{"formula": "orthorhombic (Pca2_1) Hf0.5Zr0.5O2(001) ferroelectric capacitor with N-terminated TiN(111) electrodes at zero bias", "case": "8 cation planes thick, ordered alloy, rock-salt TiN strained to fit the film, abrupt single-domain model, polarization counted from cubic fluorite, with 1 O added for each outermost cation at its top interface, polarized away from the top interface", "xc": "LDA on r²SCAN+rVV10 geometries", "remark": "the same calculation in HSE06 missed its lab check; an electrode reconstructed; sensitive to spin", "electron barrier (interface that the polarization points away from) [eV]": 3.34, "electron barrier (interface that the polarization points toward) [eV]": 3.89, "hole barrier (interface that the polarization points away from) [eV]": 0.67, "hole barrier (interface that the polarization points toward) [eV]": 0.12}